crystal  space group  case  theory  remark  result  measured
orthorhombic Mg₃Se₂S  #71  -  r²SCAN  -  vibrational free energy (50 K) 34 meV/atom; vibrational free energy (100 K) 31 meV/atom; vibrational free energy (200 K) 15 meV/atom; vibrational free energy (298 K) -11 meV/atom; vibrational free energy (600 K) -135 meV/atom; vibrational free energy (1000 K) -359 meV/atom  -
huntite-type terbium iron borate  -  -  r2SCAN+U  -  volume 10 Å³ per atom  -
rhombohedral rubidium hexafluoroantimonate  #148  -  r²SCAN  -  mean phonon frequency (Rb) 72 cm-1; mean phonon frequency (Sb) 243 cm-1; mean phonon frequency (F) 310 cm-1  -
barium tetragermanate-type BaSi₄O₉  #150  -  r²SCAN  -  spontaneous polarisation 0.0 μC/cm²  -
ilmenite sodium antimonate  #148  at 300 K  r²SCAN  -  frequency below which heat is carried (50%) 75 cm-1; frequency below which heat is carried (90%) 165 cm-1  -
monoclinic ordered Mg₀.₅Cd₀.₅Se  #7  -  r2SCAN+rVV10  -  vibrational free energy (50 K) 27 meV/atom; vibrational free energy (100 K) 21 meV/atom; vibrational free energy (200 K) -3 meV/atom; vibrational free energy (298 K) -37 meV/atom; vibrational free energy (600 K) -187 meV/atom; vibrational free energy (1000 K) -445 meV/atom  -
ScIn2AlO6  R3  -  r²SCAN  -  rms displacement at 298 K (O, c) 0.074 Å; rms displacement at 298 K (O, perpendicular to c) 0.068 Å  -
AgInGeSe4  I-4  at 600 K  r2SCAN+rVV10  -  cubic forces at classical thermal displacements percent of harmonic 28; four phonon percent of heat carrying phonons scattering 31; tunnelling percent of conductivity 14  -
famatinite Cu₃SbS₄  #121  at 300 K  r²SCAN  -  frequency below which heat is carried (50%) 40 cm-1; frequency below which heat is carried (90%) 85 cm-1  -
AlTaO4  I41md  -  r²SCAN  -  highest polar longitudinal frequency 857 cm-1  -
tetragonal Ag₂CdO₄  #88  conduction electrons  HSE06 + SOC  -  Seebeck coefficient at 300 K (doping 1e+18 per cm³) -571 μV/K; Seebeck coefficient at 300 K (doping 1e+19 per cm³) -373 μV/K; Seebeck coefficient at 300 K (doping 1e+20 per cm³) -184 μV/K; Seebeck coefficient at 300 K (doping 1e+21 per cm³) -52 μV/K  -
triclinic Fe₉O₁₀  #2  -  r2SCAN+U and HSE06  -  highest polar longitudinal frequency 596 cm-1  -
monoclinic LiCeO₂  #14  at 300 K  r2SCAN+U  -  lattice thermal conductivity (a) 3.2 W/(m K); lattice thermal conductivity (b) 2.3 W/(m K); lattice thermal conductivity (c) 2.6 W/(m K)  -
tetragonal RbCaSb  #129  -  r2SCAN+rVV10  without LO-TO splitting  top optical phonon 204 cm⁻¹  -
half-Heusler LaPdBi  -  -  r2SCAN+rVV10  -  rms displacement along one axis at 0 K (La) 0.035 Å; rms displacement along one axis at 0 K (Pd) 0.044 Å; rms displacement along one axis at 0 K (Bi) 0.032 Å  -
monoclinic Cu₂HgGeTe₃S  #8  conduction electrons  HSE06 + SOC  -  highest power factor over relaxation time (with a coefficient of at least 100 microvolt per K, 300 K) 1.8 ×10¹⁰ W/(m K² s); highest power factor over relaxation time (with a coefficient of at least 100 microvolt per K, 600 K) 7.2 ×10¹⁰ W/(m K² s); highest power factor over relaxation time (with a coefficient of at least 100 microvolt per K, 900 K) 17 ×10¹⁰ W/(m K² s)  -
NaCdIn2(PO4)3  C2/c  -  r²SCAN  has imaginary modes  most imaginary phonon frequency -35 cm-1; highest phonon frequency 1185 cm-1; highest longitudinal phonon frequency at gamma 1184 cm-1  -
tetragonal KNaGdNbO₅  #129  -  r²SCAN  -  highest mode slope 8.5 cm-1/GPa; highest mode Gruneisen parameter 0.89; least Gruneisen parameter of modes from 50 cm-1 0.06; bulk modulus 84 GPa  -
orthorhombic SrCa₂Te₃  #71  -  r2SCAN+rVV10  -  rms displacement at 298 K (Sr, a) 0.107 Å; rms displacement at 298 K (Sr, b) 0.101 Å; rms displacement at 298 K (Sr, c) 0.109 Å; rms displacement at 298 K (Ca, a) 0.111 Å; rms displacement at 298 K (Ca, b) 0.116 Å; rms displacement at 298 K (Ca, c) 0.110 Å  -
Na3Li3Fe2F12  Ia-3d  -  r2SCAN+U  -  nearest neighbours (Li–F) 1.84 Å; nearest neighbours (Fe–F) 1.94 Å; nearest neighbours (Na–F) 2.38 Å  -
tetragonal Al₂TeS₄  #87  -  HSE06  -  electronic permittivity 6.09; refractive index 2.47; birefringence 0.533; reflectance below the gap 0.179; electronic polarisability 25.2 Å³ per formula unit  -
rhombohedral Rb₄MnBr₆  #167  -  r2SCAN+U+rVV10 and HSE06  -  strongest infrared line 144 cm-1; strongest infrared line's intensity 184 km/mol; total infrared intensity 790 km/mol; highest polar longitudinal frequency 175 cm-1  -
hexagonal lithium tetrahydroborate  #186  -  r²SCAN  -  largest electrons' part of the Pockels coefficient 0.08 pm/V  -
tetragonal CaSnS₂F  #129  at 300 K  r2SCAN+rVV10  metallic, and in good metals electrons carry most of the heat; the lattice part leaves out scattering by electrons, so may be too high  lattice thermal conductivity (a) 6.0 W/(m K); lattice thermal conductivity (b) 6.0 W/(m K); lattice thermal conductivity (c) 0.92 W/(m K)  -
orthorhombic HgP₂  #33  -  r²SCAN  -  band gap's slope at 300 K -0.69 meV/K; band gap's zero point shift -104 meV; band gap's shift at 300 K -251 meV; band gap's change from 0 to 300 K -147 meV; mean electronic permittivity 11.70  -
tetragonal Ca₂NiN₂  #139  at 600 K  r²SCAN  -  lattice thermal conductivity (a) 5.8 W/(m K); lattice thermal conductivity (b) 5.8 W/(m K); lattice thermal conductivity (c) 8.5 W/(m K)  -
In2SiTe  I-42d  -  r2SCAN+rVV10 and r2SCAN  -  largest longitudinal e 0.19 C/m²; largest longitudinal d 3.3 pC/N; largest shear d 6.0 pC/N; size of hydrostatic d 0.0 pC/N; largest longitudinal g 24.3 mV m/N; largest thickness coupling k2 0.3 %  -
beta-MgCl2  P-3m1  holes  HSE06 + SOC  -  Seebeck coefficient at 300 K (doping 1e+18 per cm³) 604 μV/K; Seebeck coefficient at 300 K (doping 1e+19 per cm³) 406 μV/K; Seebeck coefficient at 300 K (doping 1e+20 per cm³) 213 μV/K; Seebeck coefficient at 300 K (doping 1e+21 per cm³) 62 μV/K  -
double perovskite Ba2YSbO6  Fm-3m  -  r²SCAN  without LO-TO splitting  top optical phonon 760 cm⁻¹  -
half-Heusler TiNiGe  F-43m  -  r²SCAN  -  mean on site force constant (Ti) 187 N/m; mean on site force constant (Ni) 190 N/m; mean on site force constant (Ge) 178 N/m  -
orthorhombic calcium zirconium oxide  #62  at 300 K  r²SCAN  -  lattice thermal conductivity 4.3 W/(m K); isotopically pure lattice thermal conductivity 4.4 W/(m K); lattice thermal conductivity in 100 nm grains 3.3 W/(m K); lattice thermal diffusivity 1.7 mm²/s; isochoric heat capacity 2.58 MJ/(m³ K); heat capacity weighted anharmonic linewidth percent of frequency 2.9  thermal conductivity 4.6 W/(m K) (commercial dielectric ceramic grade)
Mg2WO5  Cmcm  holes  HSE06 + SOC  -  Seebeck coefficient at 900 K (doping 1e+18 per cm³) 759 μV/K; Seebeck coefficient at 900 K (doping 1e+19 per cm³) 561 μV/K; Seebeck coefficient at 900 K (doping 1e+20 per cm³) 364 μV/K; Seebeck coefficient at 900 K (doping 1e+21 per cm³) 182 μV/K  -